ThNF [#166] by the study of doping limits (r2SCAN+rVV10, against HSE06's band edges) => p-type doping limit above the valence-band top 0.73 eV, n-type doping limit below the conduction-band bottom 0.19 eV
CoBe2Al3 [C2/m] by r²SCAN => calculated band gap 0.00 eV
ZnSb2F12 [R-3] by HSE => calculated least direct gap 6.59 eV
intermetallic YNb9 [#129] by GGA-PBE => density 7.92 g/cm³, energy above competing phases 46 meV/atom, cohesive energy 6.66 eV/atom, states at Fermi level 1.52 per eV per atom
Ca2AuSi [C2/m] by r²SCAN => volume 24.8 Å³/atom
BaIn2GeTe6 [#12] by r2SCAN+rVV10 => net moment 0.00 μB/atom
bismuth gold telluride (Bi2AuTe5) [#166] by r2SCAN+rVV10 => net moment 0.00 μB/atom
ThCr2Si2-type LaCo2P2 [I4/mmm] by r²SCAN => energy of formation -1.01 eV/atom
ZnTe containing 10^18.3 P atoms/cm³, grown at 625 °C and anion richness 0.4 (0 = anion-poor, 1 = anion-rich) by our DFT code (r2SCAN) (remark: in holes, at the solubility limit) => log10 of the doping limit per cm³ 19.70
CuI, doped with 10^18 cm⁻³ Li, grown at 350 °C with anion share 1 by VASP (PBEsol with hybrid band edges) => log10 of the holes per cm³ 19.48, acceptor level 0.150 eV
GaAs:Be,Te ([Be] = 10^20.7 cm⁻³, [Te] = 10^18.2 cm⁻³) grown at 900 °C with anion share 0.77 by HSE (33% exact exchange) defect energies in mass action => log10 of the holes per cm³ 20.46, log10 of the solubility per cm³ 19.77, supersaturation 0.411 eV
CrSiO5 [#36] by r2SCAN+rVV10 => volume 14.2 Å³/atom